- MgNiCoO4 (space group Imma): r2SCAN+U distance between the nearest cobalt and oxygen atoms 1.91 Å, distance between the nearest nickel and oxygen atoms 1.91 Å, distance between the nearest magnesium and oxygen atoms 1.93 Å
- cubic CuNi5S8 (space group F-43m, cubic): DFT (r2SCAN) distance between the nearest nickel and sulfur atoms 2.20 Å, distance between the nearest copper and sulfur atoms 2.23 Å
- hexagonal Sc3Ir2Zn3 (space group P-62m, hexagonal): DFT (r2SCAN) distance between the nearest scandium and iridium atoms 2.70 Å, nearest-neighbour Zn–Zn distance 2.70 Å
- rhombohedral MnCo2Al4 (space group R-3m, rhombohedral): DFT (r2SCAN) distance between the nearest cobalt and aluminum atoms 2.38 Å, distance between the nearest manganese and aluminum atoms 2.56 Å
- tetragonal BaRu2Sb2 (space group I4/mmm, tetragonal): r2SCAN+rVV10 distance between the nearest ruthenium and antimony atoms 2.58 Å, distance between the nearest barium and antimony atoms 3.60 Å
- InBr2F (space group C2/m): r2SCAN+rVV10 distance between the nearest indium and fluorine atoms 2.13 Å, distance between the nearest indium and bromine atoms 2.66 Å
- triclinic PaPu4S5 (space group P-1, triclinic): DFT (r2SCAN) distance between the nearest protactinium and sulfur atoms 2.78 Å, distance between the nearest plutonium and sulfur atoms 2.80 Å
- orthorhombic V5Al (space group Cmmm, orthorhombic): DFT (r2SCAN) nearest-neighbour V–V distance 2.55 Å, distance between the nearest vanadium and aluminum atoms 2.65 Å
- monoclinic Ag2FeTeO6 (space group P2_1/c, monoclinic): r2SCAN+U distance between the nearest tellurium and oxygen atoms 1.91 Å, distance between the nearest iron and oxygen atoms 1.95 Å, distance between the nearest silver and oxygen atoms 2.27 Å
- rhombohedral Cs2CaZn3F12 (space group R-3m, rhombohedral): DFT (r2SCAN) distance between the nearest zinc and fluorine atoms 1.91 Å, distance between the nearest calcium and fluorine atoms 2.26 Å, distance between the nearest cesium and fluorine atoms 3.10 Å
- monoclinic NaGa(SeO4)2 (space group C2/m, monoclinic): DFT (r2SCAN) distance between the nearest selenium and oxygen atoms 1.60 Å, distance between the nearest gallium and oxygen atoms 1.93 Å, distance between the nearest sodium and oxygen atoms 2.40 Å
- K2InGa3I6 (space group C2/m): r2SCAN+rVV10 distance between the nearest gallium and iodine atoms 3.27 Å, distance between the nearest potassium and iodine atoms 3.44 Å, distance between the nearest indium and iodine atoms 3.45 Å
- monoclinic NaCu3F7 (space group C2/c, monoclinic): r2SCAN+U distance between the nearest copper and fluorine atoms 1.86 Å, distance between the nearest sodium and fluorine atoms 2.35 Å
- orthorhombic Y3Co2Sn3 (space group Cmcm, orthorhombic): DFT (r2SCAN) distance between the nearest cobalt and tin atoms 2.58 Å, distance between the nearest yttrium and cobalt atoms 3.01 Å
- tetragonal PdIrO4 (space group I4_1md, tetragonal): DFT (r2SCAN) distance between the nearest iridium and oxygen atoms 1.93 Å, distance between the nearest palladium and oxygen atoms 1.99 Å
- tetragonal Cs2PbF4 (space group I4/mmm, tetragonal): DFT (r2SCAN) distance between the nearest lead and fluorine atoms 2.41 Å, distance between the nearest cesium and fluorine atoms 2.85 Å